{"formula": "TaTiN", "sg": "P3̄m1", "xc": "OFR2", "near-Fermi-level density of states (DOS, window half-width ≈ 0.2 eV) [states/eV per atom]": 0.314}